{"compound": "initially bare amorphous-phase InGaZnO4 after a surface uptake of 15.5 × 10¹⁴ H atoms/cm²", "system": "1.16 nm² surface cell", "method": "r2SCAN+rVV10", "remark": "a rebuilt layer, which a real surface needn't reach; electrons probably enter the slab's conduction band, so it's sensitive to the cell and method; from a provisional projection; one patch of a glass that a learned potential made", "avg. ICOHP (Ga–O back bonds, intact), before modification, surface Ga binding 1 added H [eV]": -5.36, "back-bond strength as mean ICOHP after modification, intact Ga–O bonds of surface Ga bonded to 1 added H [eV]": -4.98}
{"compound": "hydroxylated low-cristobalite SiO2(101) with 4.9 non-geminal silanols per nm², after 3.7 HCl per nm² have adsorbed", "system": "1.63 nm² surface cell", "method": "r2SCAN+rVV10", "remark": "from a provisional projection", "avg. ICOHP (Si–O back bonds, intact), before modification, surface Si binding 1 added Cl [eV]": -9.00, "back-bond strength as mean ICOHP after modification, intact Si–O bonds of surface Si bonded to 1 added Cl [eV]": -8.86}
{"compound": "hydroxylated monoclinic ZrO2(-111) surface bearing 4.5 bridging OH/nm², after 1.5 OH/nm² were substituted by F", "system": "1.33 nm² surface cell", "method": "r2SCAN+rVV10", "remark": "from a provisional projection", "avg. ICOHP (Zr–O back bonds, intact), before modification, surface Zr binding 1 added F [eV]": -3.87, "back-bond strength as mean ICOHP after modification, intact Zr–O bonds of surface Zr bonded to 1 added F [eV]": -3.85}
{"compound": "hydroxyl-covered β-Ga2O3(010) (5.8 bridging and 5.8 terminal OH/nm²) after OH-to-Br ligand exchange at 8.7 sites/nm²", "system": "1.37 nm² surface cell", "method": "r2SCAN+rVV10", "remark": "a rebuilt layer, which a real surface needn't reach; from a provisional projection", "avg. ICOHP (Ga–O back bonds, intact), before modification, surface Ga binding 1 added Br [eV]": -5.62, "back-bond strength as mean ICOHP after modification, intact Ga–O bonds of surface Ga bonded to 1 added Br [eV]": -5.31}
{"compound": "Cl-substituted rutile SnO2(110) (initially bare, 4.7 O/nm² replaced, 2 Cl per O)", "system": "1.29 nm² surface cell", "method": "r2SCAN+rVV10", "remark": "from a provisional projection; sensitive to the slab's thickness", "avg. ICOHP (Sn–O back bonds, intact), before modification, surface Sn binding 1 added Cl [eV]": -5.00, "back-bond strength as mean ICOHP after modification, intact Sn–O bonds of surface Sn bonded to 1 added Cl [eV]": -4.36}
{"compound": "hydroxylated monoclinic HfO2(-111), with 2.3 terminal OH and 2.3 bridging OH per nm², after adsorbing 1.5 HF per nm²", "system": "1.31 nm² cell", "method": "r2SCAN+rVV10", "remark": "from a provisional projection", "avg. ICOHP (Hf–O back bonds, intact), before modification, surface Hf binding 1 added F [eV]": -4.87, "back-bond strength as mean ICOHP after modification, intact Hf–O bonds of surface Hf bonded to 1 added F [eV]": -4.22}
{"compound": "F-substituted rutile TiO2(110) (initially bare, 3.5 O/nm² replaced, 2 F per O)", "system": "1.15 nm² surface cell", "method": "r2SCAN+rVV10", "remark": "from a provisional projection; sensitive to the slab's thickness", "avg. ICOHP (Ti–O back bonds, intact), before modification, surface Ti binding 1 added F [eV]": -4.24, "back-bond strength as mean ICOHP after modification, intact Ti–O bonds of surface Ti bonded to 1 added F [eV]": -3.97}
{"compound": "Br-substituted hydroxylated hexagonal La2O3(0001) (rearranged OH termination, 10.0 OH replaced per nm²)", "system": "1.20 nm² surface cell", "method": "r2SCAN+rVV10", "remark": "a rebuilt layer, which a real surface needn't reach; from a provisional projection", "avg. ICOHP (La–O back bonds, intact), before modification, surface La binding 2 added Br [eV]": -3.46, "back-bond strength as mean ICOHP after modification, intact La–O bonds of surface La bonded to 2 added Br [eV]": -4.15}
{"compound": "initially bare α-MoO3(010), after adsorbing 10.8 HF per nm²", "system": "1.29 nm² cell", "method": "r2SCAN+rVV10", "remark": "a rebuilt layer, which a real surface needn't reach; from a provisional projection; the slab may be too thin", "avg. ICOHP (Mo–O back bonds, intact), before modification, surface Mo binding 1 added F [eV]": -6.53, "back-bond strength as mean ICOHP after modification, intact Mo–O bonds of surface Mo bonded to 1 added F [eV]": -7.12}
{"compound": "initially bare bixbyite In2O3(111), after replacing 0.6 O per nm² by S", "system": "1.78 nm² surface cell", "method": "r2SCAN+rVV10", "remark": "from a provisional projection", "avg. ICOHP (In–O back bonds, intact), before modification, surface In binding 1 added S [eV]": -3.73, "back-bond strength as mean ICOHP after modification, intact In–O bonds of surface In bonded to 1 added S [eV]": -3.74}
{"compound": "S-substituted wurtzite ZnO(10-10) (4.5 O per nm² replaced, starting from the bare surface)", "system": "1.34 nm² surface cell", "method": "r2SCAN+rVV10", "remark": "from a provisional projection", "avg. ICOHP (Zn–O back bonds, intact), before modification, surface Zn binding 1 added S [eV]": -2.08, "back-bond strength as mean ICOHP after modification, intact Zn–O bonds of surface Zn bonded to 1 added S [eV]": -2.04}
{"compound": "α-Al2O3(0001) following HCl adsorption on the bare surface to θ = 0.7 nm⁻²", "system": "1.37 nm² surface cell", "method": "r2SCAN+rVV10", "remark": "from a provisional projection", "avg. ICOHP (Al–O back bonds, intact), before modification, surface Al binding 1 added Cl [eV]": -6.94, "back-bond strength as mean ICOHP after modification, intact Al–O bonds of surface Al bonded to 1 added Cl [eV]": -5.66}
{"compound": "initially bare MgO(100), after adsorbing 11.4 HCl per nm²", "system": "1.41 nm² cell", "method": "r2SCAN+rVV10", "remark": "a rebuilt layer, which a real surface needn't reach; from a provisional projection", "avg. ICOHP (Mg–O back bonds, intact), before modification, surface Mg binding 1 added Cl [eV]": -1.37, "back-bond strength as mean ICOHP after modification, intact Mg–O bonds of surface Mg bonded to 1 added Cl [eV]": -1.30}
{"compound": "initially bare bixbyite Y2O3(111), after adsorbing 4.6 HF per nm²", "system": "1.94 nm² cell", "method": "r2SCAN+rVV10", "remark": "a rebuilt layer, which a real surface needn't reach; from a provisional projection", "avg. ICOHP (Y–O back bonds, intact), before modification, surface Y binding 1 added F [eV]": -3.69, "back-bond strength as mean ICOHP after modification, intact Y–O bonds of surface Y bonded to 1 added F [eV]": -3.27}